DFT results

- CsMgInAs2 [C2/m], (010) surface, 8.8 Å film: GGA-PBEsol surface energy σ 0.47 J/m^2
- Sr2Y2Au2Se3S3 [Pm]: r²SCAN CBM effective mass 0.44 mₑ